rhombohedral Cu3Mg2Zn (No. 166) / DFT-PBE / a 5.042 angstrom / length of lattice vector c 12.13 angstrom / density 5.683 g cm⁻³ / average nearest-neighbour interatomic distance 2.636 angstrom
rhombohedral GaLaO3 (No. 167), +2.4% isotropic strain within the (0001) plane / DFT-PBE / a 5.735 angstrom / length of lattice vector c 13.27 angstrom / density 6.766 g cm⁻³ / average nearest-neighbour interatomic distance 2.117 angstrom / shortest O–neighbor distance in the first coordination shell 2.037 angstrom / maximum first-shell O–neighbour separation r_max 2.037 angstrom; vs experiment: unstrained GaLaO3 (perovskite, Pnma): density = 7.208 g/cm³ (from unit-cell volume); unstrained GaLaO3 (trigonal, R-3c): a = 5.543, c = 13.437 Å
monoclinic Al4GaN6Y (No. 8), -0.5% isotropic strain within the (001) plane / DFT-PBE / a 16.98 angstrom / lattice parameter b 3.229 angstrom / length of lattice vector c 5.195 angstrom / density 4.087 g cm⁻³ / average nearest-neighbour interatomic distance 1.924 angstrom / shortest Y–neighbor distance in the first coordination shell 2.136 angstrom
rhombohedral NiRuSi4 (No. 166), at a pressure of 3 GPa / DFT-PBEsol / a 3.841 angstrom / length of lattice vector c 19.34 angstrom / density 5.487 g cm⁻³ / average nearest-neighbour interatomic distance 2.341 angstrom / shortest Ru–neighbor distance in the first coordination shell 2.397 angstrom / maximum first-shell Ru–neighbour separation r_max 2.438 angstrom
tetragonal Cu2HgSe4Si (No. 82), -1.6% isotropic strain within the (001) plane / DFT-PBE / a 5.620 angstrom / length of lattice vector c 11.70 angstrom / density 6.038 g cm⁻³ / average nearest-neighbour interatomic distance 2.406 angstrom / shortest Si–neighbor distance in the first coordination shell 2.339 angstrom / maximum first-shell Si–neighbour separation r_max 2.339 angstrom; vs experiment: unstrained Cu2HgSe4Si (wurtz-stannite, Pmn21): density = 6.248 g/cm³ (300 K, X-ray)
orthorhombic OSeV (No. 65) / DFT-PBEsol / a 6.418 angstrom / lattice parameter b 8.917 angstrom / length of lattice vector c 2.922 angstrom / density 5.795 g cm⁻³ / average nearest-neighbour interatomic distance 2.099 angstrom
NaCl-type IRb, at a pressure of 1.5 GPa / DFT-r2SCAN / a 7.151 angstrom / density 3.857 g cm⁻³ / average nearest-neighbour interatomic distance 3.576 angstrom / shortest Rb–neighbor distance in the first coordination shell 3.576 angstrom / maximum first-shell Rb–neighbour separation r_max 3.576 angstrom / volumetric strain -9.904 %; vs experiment: IRb (Fm-3m) at ambient pressure: a = 7.34 Å, density = 3.6 g/cm³
orthorhombic O6Pb2SbV (No. 38), -1% uniaxial deformation along [010] / DFT-PBEsol / a 8.090 angstrom / lattice parameter b 5.570 angstrom / length of lattice vector c 5.695 angstrom / density 8.841 g cm⁻³ / average nearest-neighbour interatomic distance 2.066 angstrom / shortest O–neighbor distance in the first coordination shell 1.929 angstrom
rock-salt INa / DFT-PBEsol / a 6.405 angstrom / density 3.789 g cm⁻³ / average nearest-neighbour interatomic distance 3.202 angstrom / shortest I–neighbor distance in the first coordination shell 3.202 angstrom / maximum first-shell I–neighbour separation r_max 3.202 angstrom; vs experiment: a = 6.47 Å, density = 3.67 g/cm³ (nominal density)
monoclinic PtS4Ta (No. 10), at a pressure of 1 GPa / r²SCAN+D3(BJ) / a 5.550 angstrom / lattice parameter b 3.498 angstrom / length of lattice vector c 5.981 angstrom / density 7.212 g cm⁻³ / average nearest-neighbour interatomic distance 2.418 angstrom / shortest Pt–neighbor distance in the first coordination shell 2.414 angstrom
monoclinic Al2Ga3InP6 (No. 8), +0.8% isotropic strain within the (100) plane / DFT-PBE / a 20.46 angstrom / lattice parameter b 3.975 angstrom / length of lattice vector c 6.887 angstrom / density 3.548 g cm⁻³ / average nearest-neighbour interatomic distance 2.398 angstrom / shortest Al–neighbor distance in the first coordination shell 2.357 angstrom
hexagonal CCr4Tb6Zr3 (No. 194) / DFT-PBE / a 9.005 angstrom / length of lattice vector c 8.884 angstrom
cubic CoFeGa4O8 (No. 216), at a pressure of 9 GPa / DFT-PBEsol / a 8.237 angstrom / density 6.199 g cm⁻³ / average nearest-neighbour interatomic distance 1.946 angstrom / mean distance between the cobalt site and the 4 closest atoms 1.934 angstrom
BiTaS2Se2 (P3m1), at 4.5 GPa / PBE+D3(BJ) / a 3.422 angstrom / length of lattice vector c 12.10 angstrom / density 8.282 g cm⁻³ / average nearest-neighbour interatomic distance 2.636 angstrom / shortest Se–neighbor distance in the first coordination shell 2.603 angstrom / maximum first-shell Se–neighbour separation r_max 2.948 angstrom
monoclinic Ga3In5P3Sb5 (No. 6) / DFT-r2SCAN / a 7.538 angstrom / lattice parameter b 4.345 angstrom / length of lattice vector c 14.44 angstrom / density 5.291 g cm⁻³ / average nearest-neighbour interatomic distance 2.575 angstrom / lattice angle β of the conventional cell 99.85 deg
trigonal MoSe2Te2V (No. 156), +1% isotropic strain within the (0001) plane / rev-vdW-DF2 / a 3.469 angstrom / length of lattice vector c 13.21 angstrom / density 6.756 g cm⁻³ / average nearest-neighbour interatomic distance 2.593 angstrom / shortest Mo–neighbor distance in the first coordination shell 2.563 angstrom / maximum first-shell Mo–neighbour separation r_max 2.731 angstrom
B20 GeRu (No. 198), at a pressure of 4 GPa / DFT-r2SCAN / a 4.824 angstrom / density 10.28 g cm⁻³ / average nearest-neighbour interatomic distance 2.443 angstrom / shortest Ru–neighbor distance in the first coordination shell 2.443 angstrom / maximum first-shell Ru–neighbour separation r_max 2.468 angstrom / volumetric strain -2.007 %; vs experiment: GeRu (cubic, P213) at ambient pressure: a = 4.85 Å
V4CN3 (P3m1), -0.75% uniaxial strain along [11-20] / DFT-r2SCAN / a 3.041 angstrom / length of lattice vector c 10.83 angstrom / density 4.961 g cm⁻³ / average nearest-neighbour interatomic distance 1.884 angstrom / shortest N–neighbor distance in the first coordination shell 1.862 angstrom / maximum first-shell N–neighbour separation r_max 1.944 angstrom
HfSe4V, ultrathin sheet / DFT-PBEsol / a 3.514 angstrom / lattice parameter b 6.103 angstrom / average nearest-neighbour interatomic distance 2.540 angstrom / thickness between the outermost atoms 3.228 angstrom / shortest Hf–neighbor distance in the first coordination shell 2.626 angstrom / maximum first-shell Hf–neighbour separation r_max 2.629 angstrom
rhombohedral Al2Bi2Te3 (No. 166) / PBE+D3(BJ) / a 4.075 angstrom / length of lattice vector c 41.44 angstrom / density 7.144 g cm⁻³ / average nearest-neighbour interatomic distance 2.850 angstrom
monoclinic InO7ScSi2 (No. 5) / DFT-PBE / a 6.649 angstrom / lattice parameter b 8.673 angstrom / length of lattice vector c 4.751 angstrom / density 4.078 g cm⁻³ / average nearest-neighbour interatomic distance 1.729 angstrom / lattice angle β of the conventional cell 102.9 deg
Ba2Hf2P3Cl3 (P-6m2) / DFT-PBEsol / a 6.687 angstrom / length of lattice vector c 6.146 angstrom / density 5.797 g cm⁻³ / average nearest-neighbour interatomic distance 2.729 angstrom / shortest Hf–neighbor distance in the first coordination shell 2.536 angstrom / maximum first-shell Hf–neighbour separation r_max 2.742 angstrom
orthorhombic IrMoO5 (No. 38), -2.4% isotropic strain within the (001) plane / DFT-r2SCAN / a 3.672 angstrom / lattice parameter b 3.828 angstrom / length of lattice vector c 12.52 angstrom / density 6.948 g cm⁻³ / average nearest-neighbour interatomic distance 1.856 angstrom / shortest Ir–neighbor distance in the first coordination shell 1.836 angstrom
orthorhombic Si2VZr (No. 31) / DFT (LDA) / a 3.663 angstrom / lattice parameter b 6.410 angstrom / length of lattice vector c 5.024 angstrom / density 5.584 g cm⁻³ / average nearest-neighbour interatomic distance 2.476 angstrom / shortest Zr–neighbor distance in the first coordination shell 2.650 angstrom
hexagonal AlMg14Sb (No. 187) / DFT-PBE (remark: doubtful: the k-mesh, or the interpolation on it, may be too coarse) / a 6.398 angstrom / length of lattice vector c 10.14 angstrom / average nearest-neighbour interatomic distance 3.109 angstrom
trigonal AlCuTi2 (No. 156) / DFT-PBE / a 2.870 angstrom / length of lattice vector c 8.780 angstrom / density 4.937 g cm⁻³ / average nearest-neighbour interatomic distance 2.688 angstrom
trigonal CoPd3Se2Te2 (No. 156), -1.2% isotropic strain within the (0001) plane / DFT-PBE / a 3.929 angstrom / length of lattice vector c 11.51 angstrom / density 8.541 g cm⁻³ / average nearest-neighbour interatomic distance 2.643 angstrom / shortest Se–neighbor distance in the first coordination shell 2.522 angstrom / maximum first-shell Se–neighbour separation r_max 2.786 angstrom
body-centered cubic Na / DFT-PBEsol (remark: doubtful) / a 4.171 angstrom / average nearest-neighbour interatomic distance 3.612 angstrom / shortest interatomic distance involving Na 3.612 angstrom; vs experiment: a = 4.291 Å (cI2)
orthorhombic GeSiW (No. 65), +2.4% isotropic strain within the (001) plane / DFT-PBE / a 4.766 angstrom / lattice parameter b 8.269 angstrom / length of lattice vector c 4.611 angstrom / density 10.40 g cm⁻³ / average nearest-neighbour interatomic distance 2.664 angstrom / shortest Si–neighbor distance in the first coordination shell 2.639 angstrom
hexagonal NbTe4W (No. 187) / rev-vdW-DF2 / a 3.601 angstrom / length of lattice vector c 13.89 angstrom / density 8.381 g cm⁻³ / average nearest-neighbour interatomic distance 2.770 angstrom / shortest Nb–neighbor distance in the first coordination shell 2.793 angstrom / maximum first-shell Nb–neighbour separation r_max 2.793 angstrom
TiTaAl4 (Amm2) / DFT-r2SCAN / a 3.981 angstrom / lattice parameter b 3.909 angstrom / length of lattice vector c 12.16 angstrom / density 5.909 g cm⁻³ / average nearest-neighbour interatomic distance 2.716 angstrom
rhombohedral ordered CdS0.5Se0.5 (No. 160) / DFT (LDA) / a 4.168 angstrom / length of lattice vector c 20.46 angstrom / density 5.436 g cm⁻³ / average nearest-neighbour interatomic distance 2.527 angstrom